PBEsol gives the (110) surface of AuIn [P4/mmm, tetragonal] (13.0 Å thick) a surface energy per unit area of 0.47 J m⁻².
PBE predicts that the (100) surface of Hg3S2Se [I-4m2] (4.2 Å film) (remark: doubtful: it includes the strain energy of another functional's geometry) has a surface energy per unit area of 0.17 J m⁻².
PBEsol predicts that the (110) surface of RuCuAl2 [P4/mmm, tetragonal] (8.6 Å thick) has a surface energy per unit area of 1.84 J m⁻².
PBEsol predicts that the (010) surface of Pb3Se2Te [C2/c, monoclinic] (19.8 Å thick) has a surface energy per unit area of 0.39 J m⁻².
MACE-MPA-0 (machine-learned potential) gives the (11-20) surface of wurtzite GaAs [P63mc] (10.2 Å film) a surface energy per unit area of 0.52 J m⁻². Experiment gives GaAs (zinc-blende, F-43m) a surface energy of 0.86 J/m² ((110) face).
PBE+rVV10L predicts that the (001) surface of NaCl-type barium monoselenide (13.1 Å thick) (remark: doubtful: it includes the strain energy of another functional's geometry) has a surface energy per unit area of 0.38 J m⁻².
LDA predicts that the (11-20) surface of Ag2Cu3Cl4Br [R3m, rhombohedral] (3.9 Å thick) (remark: doubtful: it includes the strain energy of another functional's geometry) has a surface energy per unit area of 0.19 J m⁻².
LDA gives the (100) surface of NbNiAl2 [I-4m2, tetragonal] (3.8 Å thick) (remark: doubtful: it includes the strain energy of another functional's geometry) a surface energy per unit area of 2.09 J m⁻².
SevenNet-0 (machine-learned potential) gives the (100) surface of Co2Pt3Ni [C2/m, monoclinic] (13.1 Å thick) a surface energy per unit area of 1.50 J m⁻².
MACE-MPA-0 (machine-learned potential) predicts that the (010) surface of silicon dioxide [Pna21, orthorhombic] (14.2 Å thick) has a surface energy per unit area of 1.87 J m⁻². In the lab, SiO2 (amorphous) shows a mean surface energy of 0.27 J/m² (surface enthalpy).
r2SCAN gives the (001) surface of rock-salt silver(I) chloride (11.1 Å thick) a surface energy per unit area of 0.23 J m⁻².
PBE predicts that the (100) surface of GeSc2Te4 [I-4m2] (5.9 Å film) has a surface energy per unit area of 0.15 J m⁻².
revPBE predicts that the (11-20) surface of NiPt [R-3m, rhombohedral] (4.0 Å thick) has a surface energy per unit area of 2.16 J m⁻².
PBE predicts that the (110) surface of NaLiSiH6 [F-43m, cubic] (10.0 Å thick) has a surface energy per unit area of 0.33 J m⁻².
MACE-MPA-0+D3(BJ) (machine-learned potential) gives the (11-20) surface of zinc(II) oxide (9.9 Å thick) a surface energy per unit area of 1.25 J m⁻².
PBE+D3(BJ) predicts that the (11-20) surface of magnesium germanium nitride [P3m1, trigonal] (4.9 Å thick) (remark: doubtful: it includes the strain energy of another functional's geometry) has a surface energy per unit area of 1.63 J m⁻².
r2SCAN+D3(BJ) predicts that the (110) surface of zinc-blende boron monophosphide [F-43m, cubic] (16.0 Å thick) (remark: doubtful: it includes the strain energy of another functional's geometry) has a surface energy per unit area of 2.37 J m⁻².
PET-OMAD-S (machine-learned potential) predicts that the (0001) surface of phenacite-type germanium(IV) nitride (7.7 Å thick) has a surface energy per unit area of 2.10 J m⁻².
BLYP predicts that the (11-20) surface of GeSiCSn [R3m] (5.6 Å film) (remark: doubtful: it includes the strain energy of another functional's geometry) has a surface energy per unit area of 0.83 J m⁻².
PET-OMat-S (machine-learned potential) gives the (10-10) surface of PdCo2 [P63/mmc, hexagonal] (14.5 Å thick) a surface energy per unit area of 1.91 J m⁻².
PBEsol gives the (10-11) surface of GST-124 [R-3m, rhombohedral] (3.7 Å thick) a surface energy per unit area of 0.43 J m⁻².
PBEsol predicts that the (11-20) surface of Ti4CoAlN2 [P-6m2, hexagonal] (7.3 Å thick) has a surface energy per unit area of 2.31 J m⁻².
PET-OMat-S (machine-learned potential) gives the (100) surface of CoNiGeSi [P21, monoclinic] (13.7 Å thick) a surface energy per unit area of 1.09 J m⁻².
RPBE gives the (110) surface of WMo4 [I4/m, tetragonal] (14.8 Å thick) (remark: doubtful: it includes the strain energy of another functional's geometry) a surface energy per unit area of 3.10 J m⁻².